## AuPt [Cmmm, no. 65], (100)-oriented surface, 8.3 Å film
LDA results
remark: doubtful
density of electronic states g(E) within roughly 0.2 eV on either side of the Fermi level: 0.978 states/eV per atom

## Cr2Rh5, (001) film, about 10 Å thick ({11-23} on the underlying hexagonal axes), with Au for the outermost Rh
PBEsol results
remark: doubtful
work function: 4.70 eV

## PtNiTa4 [I422, no. 97]
HSE06 results
elastic-constant Debye temperature TD: 343.4 K

## AlV4MgC2 [P-6m2, no. 187], point defect Pb_{Al}, 1 in 4
r²SCAN results
a-axis lattice constant: 2.949 angstrom
unit cell dimension c: 13.58 angstrom
⟨dNN⟩ (dopant site, 12-fold coordination): 2.878 angstrom
ΔV_atom/V_atom: 2.302 %